Formula; System; Functional; Remark; Result
F-terminated amorphous HfO2 (6.7 F nm⁻²); reaction MoO2Cl2 → MoO2Cl* + Cl* (with one of the surface's O pulled off it and onto the Mo in the product's settled form), in-plane cell area 1.19 nm², pressure of the gas 10 Pa; transition-state theory on HSE06-D3(BJ)//r2SCAN+rVV10; "r2SCAN+rVV10 missed its lab check on sticking probabilities; includes a rearrangement of the surface; one patch of a glass that a learned potential made; the slab has a lower form"; "activation energy of the reaction from the adsorbed state, from the local Arrhenius slope at 250 °C 0.70 eV; log10 of the surface reaction rate constant relative to the adsorbed state, k in s⁻¹, T = 250 °C 6.1; log10 of the one-way (forward) rate per site in s⁻¹ at 250 °C, with no reverse reaction 4.2"
amorphous SiO2 surface bearing 4.1 OH groups per nm²; "HfCl4 adsorbed on a full inhibitor layer of phenylphosphonic acid (bound by PhPO3H2 + OH* → PC6H6O3* + H2O; 3.4 per nm²), less one molecule per cell,, lateral cell area: 1.45 nm²"; r2SCAN+rVV10; "one patch of a glass that a learned potential made; the slab has a lower form"; "minimum interatomic distance between Hf of the adsorbed molecule and O of the inhibitor layer 2.10 Å; precursor Hf height above the top non-hydrogen atom of the undisturbed layer -1.5 Å; net molecular charge in the adsorbed state (Bader partitioning) -0.08 e"
clean (100)-oriented TiN surface; "bis(acetylacetonato)dicarbonylruthenium adsorbed on a full inhibitor layer of aniline (bound by aniline → C6H6N* + ½ H2; 4.5 per nm²), less one molecule per cell,, lateral cell area: 1.78 nm²"; r2SCAN+rVV10; -; "minimum interatomic distance between O of the adsorbed molecule and H of the inhibitor layer 2.28 Å; precursor Ru height above the top non-hydrogen atom of the undisturbed layer 1.8 Å; net molecular charge in the adsorbed state (Bader partitioning) -0.05 e"
bare Mo(110); "reaction C4H7O* + H2 → C4H8O + H* at a full inhibitor layer of butanoic acid (bound by nPrCOOH → C4H7O* + O* + ½ H2; 3.9 per nm²), 1.54 nm² cell, gas at 10 Pa"; transition-state theory on rev-vdW-DF2//r2SCAN+rVV10; "r2SCAN+rVV10 missed its lab check on layers' densities and losses; the loss may only thin the layer; the top comes before the co-reactant splits; with estimated vibrations"; "log10(r_net / s⁻¹) per site at 150 °C, competing reactions neglected -7.5; log10(r_net / s⁻¹) per site at 250 °C, competing reactions neglected -4.5; log10(r_net / s⁻¹) per site at 350 °C, competing reactions neglected -2.5; log10(r_net / s⁻¹) per site at 450 °C, competing reactions neglected -1.1"
bare Ru(0001) slab; "H2O adsorbed on a full inhibitor layer of (diethylamino)trimethylsilane (bound by SiMe3(NEt2) → SiC7H18N* + ½ H2; 1.9 per nm²), in-plane cell area 1.57 nm², pressure of the gas 10 Pa"; transition-state theory on optB88-vdW//r2SCAN+rVV10; "r2SCAN+rVV10 missed its lab check on layers' densities and losses; includes a rearrangement of the surface"; base-10 logarithm of the equilibrium fractional coverage of the intact adsorbate at 250 °C, without reactions -10.1
bare W(110); "reaction [C5H14NSi]* + Al(iBu)3 → iBu* + [C5H14NSi]Al(iBu)2* (Al(iBu)3 = triisobutylaluminium) at a full inhibitor layer of (dimethylamino)trimethylsilane (bound by SiMe3(NMe2) → SiC5H14N* + ½ H2; 2.0 per nm²), 1.48 nm² cell"; r2SCAN+rVV10; not checked against measurements; "transition-state level, with the zero of energy at the separated reactants 1.91 eV; activation barrier from the adsorbed state 2.75 eV; energy of the adsorbed products relative to the separated reactants 0.57 eV"
bare Cu(111); "reaction C12H28NSi* → CH2* + C11H26NSi* at a full inhibitor layer of (dimethylamino)dimethyl(octyl)silane (bound by SiMe2(nOct)(NMe2) → SiC12H28N* + ½ H2; 1.3 per nm²), 1.48 nm² cell"; transition-state theory on optB88-vdW//r2SCAN+rVV10; "r2SCAN+rVV10 missed its lab check on layers' densities and losses; counts from a higher form of the layer; no saddle was found; with estimated vibrations"; log10 of the one-way (forward) rate per site in s⁻¹ at 250 °C, with no reverse reaction -2.3